DFT results

| Formula | Symmetry | Case | Functional | Remark | Result |
|---|---|---|---|---|---|
| reaction AlCl₃* → AlCl₂* + Cl* on Al/Ni-terminated NiAl(110) precovered with 3.7 (Cp) per nm² | - | surface cell area 1.64 nm² | r²SCAN+rVV10//rev-vdW-DF2 | the same calculation in rev-vdW-DF2 missed its lab check on clean surfaces' barriers; an adsorbed state may be short-lived; the saddle has no imaginary mode on a rigid slab | forward activation barrier from the adsorbed reactant 1.06 eV |
| C | Fd-3m | Mo migration by the interstitial mechanism, path: the lowest for long-range travel, charge 0 | r2SCAN meta-GGA | this method missed its lab check | volume of migration, defined as +∂E_m/∂p 1.4 Å³; rate of change of the diffusion barrier with equibiaxial tensile strain in the (001) plane, lowest value over orientations -322 meV/%; maximum ∂E_m/∂ε_biax over orientations, (001) plane, tensile strain positive 65 meV/%; lower limit over orientations of the slope of hopping barrier versus tensile strain, uniaxial loading along [110] -302 meV/%; max. dE_m/dε over orientations (uniaxial stress ∥ [110], tensile ε > 0) 154 meV/% |